DFT results

the hcp Ru(0001) / 1 atomic plane of rock-salt TiN(001) / hcp Ru(0001) junction (written from the bottom layer up, lattice-matched with 16:11:16 surface cells, strains up to 2.1%, close-packed rows misoriented by 4° at the lower interface and 4° at the upper) was studied in DFT-PBEsol (remark: the same calculation in r2SCAN missed its lab check; an idealized interface; a layer is distorted or partly rebuilt; a lower structure may exist), where its work of adhesion (between the TiN and the upper Ru) equals 2.75 J/m².
Within r2SCAN+SOC + Boltzmann transport, hexagonal Pd5 Sr1 (space group P6/mmm) (remark: the same calculation in r2SCAN missed its lab check) is found to have a phonon-limited resistivity at 373 K (along a) of 30.4 μΩ cm, a phonon-limited resistivity at 373 K (along c) of 22.7 μΩ cm and a phonon-limited resistivity at 373 K (averaged over directions) of 27.3 μΩ cm.
A Sb atom occupying a N lattice site (Sb<sub>N</sub>) in wurtzite GaN (space group P6<sub>3</sub>mc) (charge +2, spin 1, about C1 symmetry, nucleus: Ga with 3 N at 1.89 to 1.92 Å and 1 Sb at 2.47 Å, 2.47 Å from the atom with the most spin) was studied in r2SCAN on HSE06 geometries (remark: the ground state is unsure), where its quadrupole coupling eQVzz/h of ⁶⁹Ga equals 41.6 MHz and its net spin on the atom (in its Voronoi cell) equals 0.059 electrons.
The reaction Ru(tmm)(CO)3 → C7H5O3Ru* + H* (by C-H scission; Ru(tmm)(CO)3 = tricarbonyl(trimethylenemethane)ruthenium) at a full inhibitor layer of butanethiol (bound by BuSH → C4H9S* + ½ H2; 5.7 per nm²) on bare ruthenium(0001) (supercell area 1.57 nm², p<sub>gas</sub> = 10 Pa) was studied in transition-state theory on optB88-vdW//r2SCAN+rVV10 (remark: not checked against measurements; from a constrained structure, not a true saddle; the final products' energy is unknown; the inhibitors move aside, over an unknown barrier; with estimated vibrations), where its log10 of the net rate per site in s⁻¹, ignoring competing reactions (150 °C) equals -54.8, its log10 of the net rate per site in s⁻¹, ignoring competing reactions (250 °C) equals -44.6 and its log10 of the net rate per site in s⁻¹, ignoring competing reactions (350 °C) equals -37.6.
vacancy-compensated Lu-doped Pca2₁ HfO<sub>2</sub>, Lu on 6.25% of cation sites and vacancies on 1.56% of O sites (zero pressure, one Hf<sub>30</sub>Lu<sub>2</sub>O<sub>63</sub> SQS) was studied in DFT-PBEsol, where its mean static permittivity (at fixed strain) equals 22.0, its static permittivity along the long axis a (at fixed strain) equals 19.7, its static permittivity along b (at fixed strain) equals 23.9 and its static permittivity along the polar axis c (at fixed strain) equals 22.6.
Within transition-state theory on r2SCAN+rVV10, H2O adsorbed on a full inhibitor layer of methanesulfonic acid (bound by MeSO3H + OH* → CH3SO3* + H2O; 4.2 per nm²) on a-HfO<sub>2</sub> slab with 6.7 surface OH per nm² (supercell area 1.19 nm², p<sub>gas</sub> = 10 Pa) (remark: this method missed its lab check on layers' densities and losses; one patch of a glass that a learned potential made) is found to have a log10 of the equilibrium fractional coverage by the intact molecule, ignoring reactions (250 °C) of -3.1.
Within transition-state theory on optB88-vdW//r2SCAN+rVV10, the reaction O-[C4H12NSi]* + TiCl4 → O-TiCl3* + [C4H12NSi]Cl at a full inhibitor layer of bis(dimethylamino)dimethylsilane (bound by SiMe2(NMe2)2 + H* → SiC4H12N* + C2H7N; 2.1 per nm²) on a-SiO<sub>2</sub> slab with 4.1 surface OH per nm² (supercell area 1.45 nm², p<sub>gas</sub> = 10 Pa) (remark: not checked against measurements; one patch of a glass that a learned potential made; the slab has a lower form; with estimated vibrations) is found to have a log10 of the net rate per site in s⁻¹, ignoring competing reactions (150 °C) of -12.7, a log10 of the net rate per site in s⁻¹, ignoring competing reactions (250 °C) of -10.4 and a log10 of the net rate per site in s⁻¹, ignoring competing reactions (350 °C) of -8.8.
Within LAK on r2SCAN geometries, an O atom (bonded to 2 Ga and 1 Zn at 1.85 to 2.02 Å) in amorphous gallium-zinc oxide (5:1 Ga:Zn) (pristine, quenched model 1) (remark: such values missed their lab check; a learned potential made the glass) is found to have a quadrupole coupling C_Q of ¹⁷O of 5.61 MHz.